| Crystal | Space group | Method | Main EELS peak energy (TDDFT) [eV] |
|---|---|---|---|
| Al₂Cd₅Te₈ | I4̄m2 | time-dependent r2SCAN | 14.0 |
| hcp hafnium | P6₃/mmc | time-dependent r2SCAN | 18.1 |